r²SCAN predicts that Sr7CaNi4 in P1 has a mean Sr–neighbor distance (3 nearest neighbors) of 3.103 angstrom.